DFT results

Within DFT-PBE, LaNi₂B₂ (space group I4/mmm, No. 139) is found to have a bulk modulus of 116 GPa.
Nb₂Ru₃Ge₂ (space group R3m, No. 160) was studied in DFT-r2SCAN, where its atomic volume equals 16 A^3/atom.
RbVO₂ (space group I4̄2d, No. 122) was studied in DFT-HSE06, where its computed bandgap equals 1.8 eV.
Within DFT-PBE, Co₂Be₇Si₂ (space group R3m, No. 160) is found to have an atomic volume of 9 A^3/atom.
Within DFT-HSE06, Mg₃CdS₄ (space group Cmmm, No. 65) is found to have a computed bandgap of 2.7 eV.
Within r2SCAN linear response, SrYNiCoO₅ (space group P4mm, No. 99) is found to have a θCW (linear response) of -1033 K.
Ta₃Os₉Si₃B₂ (space group P6̄2m, No. 189) was studied in DFT-r2SCAN, where its density equals 17.38 g/cm3, its E_hull (compound itself excluded from the hull) equals 1 meV/atom, its cohesive energy of the solid equals 7.71 eV atom⁻¹ and its density of states at the Fermi energy equals 0.35 per eV per atom.
Within a learned potential, in random cells that it relaxed and DFT didn't, Na₂MgZnP₂ (space group P4̄m2, No. 115) (pair: Mg Zn) is found to have an E_ord (MLIP energies, cells relaxed with the MLIP and not DFT) of 9 meV/atom.
Within DFT-r2SCAN, LuCo₅Pd₄ (space group I4/mmm, No. 139) is found to have a formation energy from the elements of -0.3 eV atom⁻¹.
Within DFT-r2SCAN, EuNiAl₄Si₂ (space group P4/mmm, No. 123) is found to have a density of 4.53 g/cm3, an E_hull (compound itself excluded from the hull) of -24 meV/atom, a cohesive energy of the solid of 4.29 eV atom⁻¹ and a density of states at the Fermi energy of 0.25 per eV per atom.
Within DFT-r2SCAN, FeCoNi₂Be₆ (space group P4/mmm, No. 123) is found to have a largest local moment of 2.40 μ_B, a magnetization of 0.00 T, an abs((N_↑ − N_↓)/(N_↑ + N_↓)) at EF of 0.0 % and a ferromagnetic stabilization energy relative to the lowest competing magnetic order of -1.6 meV per magnetic atom.
TiSi₂O₆ (space group C2, No. 5) was studied in DFT-HSE06, where its computed smallest direct gap equals 6.19 eV, its density equals 2.47 g/cm3 and its E_hull (compound itself excluded from the hull) equals 36 meV/atom.